Computed values

## wurtzite AlN alloyed with Mg and Ta at 25% and 12.5% of the cation sites, respectively, (0001) film at +1% biaxial strain, one quasi-random Al30Mg12Ta6N48 cell
r2SCAN+rVV10 results
mean Born effective charge of Al (perpendicular to c): 2.64 e
mean Born effective charge of Al (along c): 2.75 e
mean Born effective charge of Ta (perpendicular to c): 3.74 e
mean Born effective charge of Ta (along c): 4.53 e
mean Born effective charge of Mg (perpendicular to c): 1.82 e
mean Born effective charge of Mg (along c): 2.04 e